Calculated properties

According to r2SCAN+rVV10, Mn2TlAsTe (No. 129) has a magnetization M of 0.0 Bohr magnetons per atom. According to r2SCANh, NaLiMgS2 (No. 156) has a magnetization M of 0.0 Bohr magnetons per atom. At the DFT-r2SCAN level, CsCl-type RbH shows a magnetization M of 0.0 Bohr magnetons per atom. According to DFT-HSE06, Ba9Dy4Ga2O18 (No. 69) (remark: 4f moments left out) has a magnetization M of 0.0 Bohr magnetons per atom. According to r2SCAN+U, NiGaF6 (No. 149) has a magnetization M of 0.0 Bohr magnetons per atom. According to DFT-r2SCAN, CsCaZrF7 (Cmcm) has a magnetization M of 0.0 Bohr magnetons per atom. At the DFT-r2SCAN level, Na3LuSb2 (No. 137) shows a magnetization M of 0.0 Bohr magnetons per atom. At the r2SCAN+rVV10 level, Pb2TeCl2 (P-3m1) shows a magnetization M of 0.0 Bohr magnetons per atom. According to DFT-r2SCAN, Y2Ir2Sn (No. 127) has a magnetization M of 0.0 Bohr magnetons per atom. According to r2SCAN+rVV10, Cs2BiCrS4 (No. 166) (remark: the magnetic order is undecided) has a magnetization M of 0.4 Bohr magnetons per atom. According to vdW-DF2, SiClF3 (No. 4) has a magnetization M of 0.0 Bohr magnetons per atom. At the DFT-PBE level, Mn3FeCo4P4 (Pm) shows a magnetization M of 0.9 Bohr magnetons per atom.